Simulation summary

[PBEsol+SOC] Rh2MnTa (space group #123): D(E) averaged from about 0.2 eV below to about 0.2 eV above E_F = 0.821 states/eV per atom, highest spin magnetic moment among all atomic sites = 2.318 μB, maximum absolute site-resolved orbital moment m_orb = 0.025 μB